{"compound": "Zr6ZnGa intermetallic", "space_group": "Pm-3", "method": "r²SCAN", "colour CIELAB (L*)": 83, "colour CIELAB (a*)": 3, "colour CIELAB (b*)": -1, "colour CIELAB (C*)": 3}
{"compound": "CsPuRuO6", "space_group": "P-1", "method": "r²SCAN", "electron density of states mass [m_e]": 1.1, "effective density of conduction states at 300 K [per cm³]": 2.9e+19, "distance to the next conduction band of its spin [eV]": 0.11, "distance to the conduction bottom of the other spin [eV]": 0.33, "hole mass [m_e]": 1.5, "hole density of states mass [m_e]": 3.6}
{"compound": "CuMn5Se8", "space_group": "F-43m", "method": "r²SCAN", "net magnetic moment [μB/atom]": 1.4}
{"compound": "silver nickel rhodium fluoride Ag2NiRhF8", "space_group": "P2/m", "method": "HSE", "sizes of the largest moments within atomic spheres (Ni) [μB]": 1.72, "sizes of the largest moments within atomic spheres (Ag) [μB]": 0.30}